First-principles data

Compound; Case; Theory; Remark; E_ads of the molecule (negative = bound) [eV]
clean (0001) surface of ruthenium; "tricarbonyl(trimethylenemethane)ruthenium adsorbed on a full inhibitor layer of acetylacetone (enol) (bound by Hacac → C5H7O2* + ½ H2; 2.5 per nm²), 1.57 nm² cell"; r2SCAN+rVV10; not checked against measurements; -0.61